First-principles data

At the r2SCAN meta-GGA level, the tantalum iridium boride TaIrB3 (space group Cmcm) shows an ε2^inter(3 eV) of 17 and an ε2^inter(5 eV) of 9.4. According to r2SCAN meta-GGA, Mg2HfPd3 (space group Cmmm) has a product of resistivity and electron mean free path along the least favourable axis of 12.9 ×10⁻¹⁶ Ω m². According to r2SCAN meta-GGA, La2NiCu3Ga4 intermetallic (space group P-4m2) has a spectral width of the hyperbolic regime of 0.00 eV and a mean imaginary dielectric constant ε₂ due to interband transitions at wavelengths of 800 to 2500 nm of 36. According to r2SCAN meta-GGA, the magnesium copper silicide Mg6Cu16Si7 (space group Fm-3m) has an average Bader charge of Mg of 1.59 e, an average Bader charge of Cu of -0.43 e and an average Bader charge of Si of -0.38 e. According to r²SCAN+rVV10, the lead magnesium bromide PbMgBr4 (space group P2/m) has a formation energy of -1.33 eV atom⁻¹. At the r2SCAN meta-GGA level, the zirconium vanadium telluride Zr6VTe2 (space group P-62m) shows a formation energy of -0.50 eV atom⁻¹. At the r²SCAN+U+rVV10 level, the magnesium nickel iodide MgNiI4 (space group P2/m) shows an in-plane electron mass of 3.3 m_e, an electron DOS effective mass of 11 m_e, an effective density of states in the conduction band at room temperature of 9.5e+20 cm^-3, an energy of the next same-spin conduction band above the lowest conduction band of 0.01 eV, an effective mass (holes) of 0.91 m_e and an in-plane hole effective mass of 0.66 m_e. At the r2SCAN meta-GGA level, Sc4PdAgGa2 intermetallic (space group R-3m) shows an unscreened free-electron (Drude) plasma energy of 3.53 eV, a first (lowest) plasmon energy of 13.10 eV, a solar absorptance at zero transmittance of 49 %, a visible light transmission (VLT) through a 10 nm film of 36 %, a spectral width of the hyperbolic regime of 0.00 eV and a mean imaginary dielectric constant ε₂ due to interband transitions at wavelengths of 800 to 2500 nm of 19. According to r2SCAN meta-GGA, PrZn5 intermetallic (space group P6/mmm) has an optical absorption per unit volume of a small spherical particle in water between 400 and 700 nm of 11 μm²/μm³ and an optical absorption per unit volume of a small spherical particle in water between 700 and 1350 nm of 5.2 μm²/μm³. At the r2SCAN meta-GGA level, TaPd4Au4 intermetallic (space group I4/mmm) shows an elastic tensor component C11 of 223 GPa, an elastic tensor component C12 of 133 GPa, an elastic tensor component C13 of 162 GPa, an elastic tensor component C33 of 245 GPa, an elastic tensor component C44 of 77.3 GPa and an elastic tensor component C66 of 47.2 GPa. At the r2SCAN meta-GGA level, CaPtAuAl5 (space group Imm2) shows a mean imaginary dielectric constant ε₂ due to interband transitions at wavelengths of 800 to 2500 nm of 27. According to r2SCAN meta-GGA, TiPdZn2 intermetallic (space group F-43m) has a real part ε1 of the complex permittivity for 633 nm light of -1.4 and an imaginary permittivity ε″ at 633 nm of 16. According to r2SCAN meta-GGA, the cobalt rhodium selenide CoRh2Se4 (space group C2/m) has an elastic tensor component C44 of 69.0 GPa, an elastic tensor component C55 of 48.9 GPa, an elastic tensor component C66 of 26.2 GPa, an elastic tensor component C15 of -17.4 GPa, an elastic tensor component C25 of 7.3 GPa and an elastic tensor component C35 of -5.3 GPa. At the r²SCAN+U+rVV10 shifted to the HSE06 gap level, the potassium cobalt bromide K3CoBr5 (space group I4/mcm) shows a photon energy at which the direct absorption coefficient reaches 1 μm⁻¹ of 3.95 eV, a calculated offset of the absorption onset above the band gap of 0.10 eV, a photon energy at which the direct absorption coefficient reaches 10 μm⁻¹ of 4.14 eV, an α_direct at λ = 589 nm of 0.00 per μm and a maximum theoretical PV efficiency for a 0.5-micrometer-thick absorber (direct absorption only) of 0.0 %. At the r2SCAN meta-GGA level, the calcium silver gold germanide Ca2AgAu3Ge4 (space group P-4m2) shows a calcium 3d density of states at the Fermi energy per eV per calcium atom of 0.23, a silver 4d density of states at the Fermi energy per eV per silver atom of 0.095, a gold 5d density of states at the Fermi energy per eV per gold atom of 0.11, a germanium 4s density of states at the Fermi energy per eV per germanium atom of 0.057 and a germanium 4p density of states at the Fermi energy per eV per germanium atom of 0.46. At the r2SCAN meta-GGA level, the scandium germanide ScGe (space group Pnma) shows a density of states at the Fermi level of 0.42 per eV per atom. According to r2SCAN meta-GGA, La2GeSi3 (space group Imm2) has a La 5d orbital occupancy per atom of 2.2, an occupied La 5d band center relative to the Fermi level of -2.72 eV, a La 4f orbital occupancy per atom of 0.2, an occupied La 4f band center relative to the Fermi level of -1.56 eV, a Ge 4s orbital occupancy per atom of 1.3 and an occupied Ge 4s band center relative to the Fermi level of -9.20 eV. At the r2SCAN meta-GGA level, HfRh6Ge3P (space group P-6m2) shows a Hf 5d orbital occupancy per atom of 2.8, an occupied Hf 5d band center relative to the Fermi level of -3.00 eV, a Rh 4d orbital occupancy per atom of 8.3, an occupied Rh 4d band center relative to the Fermi level of -3.14 eV, a Ge 4s orbital occupancy per atom of 1.3 and an occupied Ge 4s band center relative to the Fermi level of -9.83 eV. According to r²SCAN+rVV10, the rubidium thallium plutonium chloride Rb2TlPuCl6 (space group P21/c) has an electron band mass of 31.00 m_e. According to r2SCAN meta-GGA, Cr2Pd4Au3 intermetallic (space group C2/m) has an elastic tensor component C44 of 74.9 GPa, an elastic tensor component C55 of 47.7 GPa, an elastic tensor component C66 of 73.9 GPa, an elastic tensor component C15 of 18.0 GPa, an elastic tensor component C25 of 1.2 GPa and an elastic tensor component C35 of -22.9 GPa. According to r2SCAN meta-GGA, LuThPt2 intermetallic (space group Amm2) has a minimum lutetium–platinum bond distance d_min of 2.89 Å and a minimum thorium–platinum bond distance d_min of 2.89 Å. According to r2SCAN meta-GGA, YBi2O4I (space group P4/mmm) has an E(VB) − E(VB−1) of 0.20 eV. At the r²SCAN shifted to the HSE06 gap+SOC level, K2LiBi intermetallic (space group Cmcm) shows a refractive index for 589 nm light polarised parallel to the a-axis of 3.07, a refractive index along the b axis at 589 nm of 3.80 and a refractive index n in the crystallographic c direction at λ = 589 nm of 3.15. At the r2SCAN meta-GGA level, CsCuGeF6 (space group C2) shows a volume of 18.5 Å³ per atom. According to r2SCAN meta-GGA, Li6ZnO4 (space group P42/nmc) has a dE_g/dP of 52.5 meV/GPa, a calculated dE_g/d ln V of -4.99 eV, a calculated rate of change of the minimum vertical gap with the natural logarithm of volume of -4.99 eV and a hydrostatic bulk modulus of 95.0 GPa. According to r²SCAN+rVV10, La3GeTe2 (space group Immm) has a minimum lanthanum–germanium bond distance d_min of 3.06 Å and a minimum lanthanum–tellurium bond distance d_min of 3.21 Å. At the r2SCAN meta-GGA level, the scandium manganese tin germanide ScMn6Sn4Ge2 (space group Amm2) shows a zz component of the Sc electric-field-gradient tensor in its principal axis system of -1.15 ×10²¹ V/m², a quadrupole asymmetry parameter for scandium of 0.26, a modulus of the scandium nuclear quadrupole coupling e²Qq/h of 6.11 MHz and a maximum scandium nuclear quadrupole resonance (NQR) frequency of 1.30 MHz. At the r²SCAN shifted to the HSE06 gap level, the lanthanum gallium oxide LaGaO3 (space group P4/mbm) shows an ordinary refractive index at 589 nm of 2.11 and a refractive index n in the crystallographic c direction at λ = 589 nm of 2.15. At the r2SCAN meta-GGA level, the thallium calcium rhodium fluoride TlCaRhF6 (space group Imma) shows a F 2p orbital occupancy per atom of 5.6 and a F 2p-band center vs. VBM (occupied states) of -4.25 eV. According to r2SCAN meta-GGA, Ag2AuZn intermetallic (space group I4/mmm) has a formation energy of -0.12 eV atom⁻¹. At the r²SCAN+SOC level, the barium magnesium hydride Ba4Mg3H14 (space group P-62m) shows a valence-band spin splitting Δv of 0.00 meV and a conduction-band spin splitting Δc of 0.00 meV. At the r2SCAN meta-GGA level, RaZnAm2O5 (space group I4/mcm) shows an Am magnetic moment of 5.38 μB.